Simulation summary

r2SCAN+rVV10 run on amorphous HfO₂ film surface with an areal OH density of 6.7/nm², reaction O-H* + Hf(NMe2)4 → O-Hf(NMe2)3* + HNMe2 (Hf(NMe2)4 = tetrakis(dimethylamido)hafnium) at a full inhibitor layer of butyl(dimethylamino)dimethylsilane (bound by SiMe2(nBu)(NMe2) + H* → SiC6H15* + C2H7N; 2.5 per nm²), 1.19 nm² surface unit cell (remark: not checked against measurements; a surface atom is drawn up, over an unknown barrier; an unconfirmed saddle; one patch of a glass that a learned potential made) finished: apparent activation energy relative to the separated reactants = 1.96 eV, transition-state energy relative to the adsorbed state = 2.70 eV, change in transition-state energy on inhibition, inhibited minus uninhibited, most favourable site on each surface = 4.02 eV